Calculated properties

crystal, system, method, remark, result
adsorbed MoF5 on Si-terminated Mo3Si(110), -, RPBE//rev-vdW-DF2, "the same calculation in rev-vdW-DF2 missed its lab check; some starts fell apart, so it may be short-lived", "surface binding energy of the adsorbate, Eb (negative if bound) -1.48 eV; E_form (ref. Mo(s), HF(g), H2(g)) -2.15 eV"
amorphous 1:2:1 indium-gallium-zinc oxide, "In atom (with a share of the trapped electrons; neighbours O at 2.18, 2.22, 2.32 and 2.38 Å; nearest metal Zn at 2.67 Å; 1.62 Å from the defect) at an O vacancy holding one H (charge -1; as H on metal; the missing O was bonded to 3 Ga; nearest metals In at 1.6 Å, Zn at 1.7 Å, In at 2.6 Å, Ga at 2.7 Å and Zn at 3.9 Å)", HSE06 ΔSCF on r2SCAN geometries, "not checked against measurements; a learned potential made the glass; metals trap two of the electrons, and in HSE06 such forms are almost never as stable as charge +1; without the cell's charged background, about 0.2 eV higher per unit of positive charge", "In 3d chemical shift in binding energy, referenced to the average of all In sites in the defect-free film -0.35 eV"